DFT results

With HSE06, we obtain for Sr₅Ca₃Si₄ (space group Pm, #6) a calculated largest gap near EF of 0.838 eV and a calculated occupied-unoccupied gap of 0.838 eV.
Calculations on an arsenic substitutional on platinum in A15 Mo₃Pt (1/8 substitution) with HSE06 yield an average DOS within approximately ±0.4 eV of the Fermi level of 0.703 states/eV per atom.
With r2SCAN, we obtain for the (11-20) surface of TlMnVCl6 (space group P312) (9.5 Å film) a maximum local spin moment of 4.546 Bohr magnetons.
Calculations on a neutral V vacancy (site 1 of 4) in V15Al (space group Pm-3m) (32-atom cell) with r²SCAN+rVV10 yield an average DOS within approximately ±0.4 eV of the Fermi level of 1.354 states/eV per atom.
With r2SCAN, we obtain for InGaP₂ (11-20) (space group R-3m, #166) (4.0 Å thick film) an electron affinity of 4.2 eV.
Calculations on a free-standing 2D crystal of CuC₃NH₄I with HSE06 yield an E_vac − E_VBM of 5.3 eV.
With r²SCAN+rVV10, we obtain for a neutral missing yttrium atom (next to 3 In, 3 Sn and 2 Y) in Y₁₀In₃Sn₃ (space group P-62m, #189) (32-atom simulation cell) an average DOS within approximately ±0.4 eV of the Fermi level of 0.849 states/eV per atom.
With r2SCAN, we obtain for Pb₄MgSe₅ (space group I4, #79) a volume of 28 A^3/atom.
With HSE06, we obtain for HfV₃In₂C₂ (11-20) (space group P3m1, #156) (7.6 Å thick film) a calculated E_gap of 0.0 eV.
With PBEsol, we obtain for a neutral gallium-on-aluminum antisite defect in Sr₅Ga₂Al₃Sn (space group P-6m2, #187) (33-atom simulation cell, with respect to the elemental phases) a ΔEf of -0.2 eV.
Calculations on a scandium substitutional on indium in AgInSe₂ (space group R-3m, #166) (1/7 substitution) with SCAN yield an average DOS within approximately ±0.4 eV of the Fermi level of 0.231 states/eV per atom.
Calculations on MnFeAs (space group F-43m, #216) with MS-PBEl (remark: doubtful) yield a calculated E_gap of 0.0 eV.
With TM, we obtain for Ti₂Ir₂In (space group P4/mbm, #127) an average DOS within approximately ±0.4 eV of the Fermi level of 0.654 states/eV per atom.
Calculations on Sc₂AlNbO₇ (010) (space group Cm, #8) (4.4 Å thick film) with r²SCAN+rVV10 yield an electron affinity of 2.0 eV.
Calculations on a neutral missing calcium atom in Ca₂IrPt₃Si₄ (space group P-4m2, #115) (30-atom simulation cell, with respect to the elemental phases) with r2SCAN yield a ΔEf of 3.5 eV.
With r2SCAN, we obtain for In₃BiS₂SeTe₃ (space group Imm2, #44) an average nearest-neighbor distance around Bi (CN = 6) of 2.990 Å.
Calculations on Au₄In₃Sb₃ (11-20) (space group P3m1, #156) (4.6 Å thick film) with MACE-MPA-0 (machine-learned potential) yield a surface energy per unit area of 0.4 J/m^2.
Calculations on a nitrogen substitutional on carbon (next to 4 Si) in Ta₂TiSi₂C₅ (space group P3m1, #156) (1/15 substitution) with HSE06 yield an average DOS within approximately ±0.4 eV of the Fermi level of 0.283 states/eV per atom.
With HSE06, we obtain for Mg₂YAu (001) (space group Cmcm, #63) (12.0 Å thick film) an average DOS within approximately ±0.2 eV of the Fermi level of 0.551 states/eV per atom.
With optPBE-vdW, we obtain for δ-Pd₂Al₃ (11-20) (space group P-3m1, #164) (8.4 Å thick film) (remark: doubtful: the k-mesh, or the interpolation on it, may be too coarse) an average DOS within approximately ±0.2 eV of the Fermi level of 0.406 states/eV per atom.
Calculations on the (010) surface of In2Ga2P3As (space group Cm) (10.1 Å film) with SCAN+rVV10 yield an E_vac − E_VBM of 5.4 eV.
With MACE-MPA-0 (machine-learned potential), we obtain for CoSb₂O₆ (space group P-31m, #162) (remark: not the ground state) a lowest optical phonon frequency at Γ (imaginary shown as negative) of 107.1 cm⁻¹.
Calculations on Zr substituting for Bi (site 1 of 3) in Sc2Bi3SbTe9 (space group Cm) (11.1% Zr) with rVV10 yield a cell spin magnetic moment of 1 Bohr magnetons and a maximum local spin moment of 0.464 Bohr magnetons.
Calculations on Pt₂NiAg (110) (space group P4/mmm, #123) (5.8 Å thick film) with optPBE-vdW yield a total magnetic moment per atom of 0.2 μ_B/atom.